Formula	Symmetry	Case	Method	Remark	a_iso(⁶⁷Zn) [MHz]	⁶⁷Zn dipolar hyperfine coupling T (A∥ = a_iso + 2T) [MHz]
wurtzite zinc monoxide	-	(Ag_Zn + Mg_Zn) complex, charge +1, spin 1, about C1 symmetry, nucleus: Zn with 4 O at 1.95 to 2.03 Å, 3.31 Å from the atom with the most spin	DD-PBE0 on HSE06 geometries	the isotropic part lacks core polarization	-5.13	-0.50
β-Ga2O3	C2/m	Zn on Ga's site next to interstitial Li, charge +1, spin 1/2, on the Ga site with 4 O at a mean 1.84 Å, about C1 symmetry, nucleus: Zn with 4 O at 1.85 to 2.02 Å and 1 Li at 2.27 Å, part of the defect, 1.92 Å from the atom with the most spin	DD-PBE0 on HSE06 geometries	the isotropic part lacks core polarization	-14.0	-1.16